Computed values

Compound & Symmetry & System & Theory & Result \\
\hline
K4ZnGa12P10 & I-43m & temperature: 300 & Boltzmann equation in r2SCAN & ⟨Γ/ω⟩ (phonon BTE, r2SCAN, 300 K) 1.15 % \\
Tl3SbS3 & R3m & temperature: 300 & Boltzmann equation in r2SCAN+rVV10 & ⟨Γ/ω⟩ (phonon BTE, r2SCAN, 300 K) 8.60 % \\
MnGe2O6 & Pnnm & temperature: 300, grain: 20 & Boltzmann equation in r2SCAN & ⟨Γ/ω⟩ (phonon BTE, r2SCAN, 300 K) 0.84 %; wave-like tunneling fraction of the lattice thermal conductivity at 300 K from the Boltzmann transport equation with r2SCAN 1.86 % \\
Gd2O3 & Ia-3 & - & Boltzmann equation in r2SCAN & ⟨Γ/ω⟩ (phonon BTE, r2SCAN, 300 K) 1.50 % \\
Mg2Mn3O8 & C2/m & temperature: 300 & Boltzmann equation in r2SCAN & ⟨Γ/ω⟩ (phonon BTE, r2SCAN, 300 K) 1.10 %; wave-like tunneling fraction of the lattice thermal conductivity at 300 K from the Boltzmann transport equation with r2SCAN 2.00 % \\
CeCmO4 & I4_1/amd & temperature: 300 & Boltzmann equation in r2SCAN & ⟨Γ/ω⟩ (phonon BTE, r2SCAN, 300 K) 2.27 %; wave-like tunneling fraction of the lattice thermal conductivity at 300 K from the Boltzmann transport equation with r2SCAN 9.21 % \\
Zn2CoS3 & I-4m2 & temperature: 300 & Boltzmann equation in r2SCAN+rVV10 & ⟨Γ/ω⟩ (phonon BTE, r2SCAN, 300 K) 1.27 %; wave-like tunneling fraction of the lattice thermal conductivity at 300 K from the Boltzmann transport equation with r2SCAN 0.39 % \\
2H-copper scandium oxide & P6_3/mmc & temperature: 300 & Boltzmann equation in r2SCAN & ⟨Γ/ω⟩ (phonon BTE, r2SCAN, 300 K) 1.40 %; wave-like tunneling fraction of the lattice thermal conductivity at 300 K from the Boltzmann transport equation with r2SCAN 0.90 % \\
Zr3NiAl2N & Fd-3m & temperature: 300 & Boltzmann equation in r2SCAN & ⟨Γ/ω⟩ (phonon BTE, r2SCAN, 300 K) 0.46 %; wave-like tunneling fraction of the lattice thermal conductivity at 300 K from the Boltzmann transport equation with r2SCAN 2.33 % \\
BeScAlTiO6 & Pna2_1 & temperature: 300 & Boltzmann equation in r2SCAN & ⟨Γ/ω⟩ (phonon BTE, r2SCAN, 300 K) 1.39 %; wave-like tunneling fraction of the lattice thermal conductivity at 300 K from the Boltzmann transport equation with r2SCAN 9.13 % \\
Cs6Rb2HfSnO8 & P1 & - & Boltzmann equation in r2SCAN & ⟨Γ/ω⟩ (phonon BTE, r2SCAN, 300 K) 17.10 % \\
Mn2BPN4 & I-4 & temperature: 300 & Boltzmann equation in r2SCAN & ⟨Γ/ω⟩ (phonon BTE, r2SCAN, 300 K) 0.66 %; wave-like tunneling fraction of the lattice thermal conductivity at 300 K from the Boltzmann transport equation with r2SCAN 0.33 % \\
ScInSe2 & R-3m & temperature: 300 & Boltzmann equation in r2SCAN+rVV10 & ⟨Γ/ω⟩ (phonon BTE, r2SCAN, 300 K) 18.50 % \\
KSiH3 (silylpotassium) & P2_1/m & - & Boltzmann equation in r2SCAN & ⟨Γ/ω⟩ (phonon BTE, r2SCAN, 300 K) 14.25 % \\
CsErO2 & Pbca & temperature: 300 & Boltzmann equation in r2SCAN+rVV10 & ⟨Γ/ω⟩ (phonon BTE, r2SCAN, 300 K) 14.40 % \\
B2O3 (boric oxide) & Ia-3 & temperature: 300 & Boltzmann equation in r2SCAN & ⟨Γ/ω⟩ (phonon BTE, r2SCAN, 300 K) 24.40 % \\